G₀W₀@r2SCAN predicts that tetragonal YOCl (P4/nmm) has a theoretical minimum direct gap minus fundamental gap from G0W0, excluding exciton binding of 0.03 eV.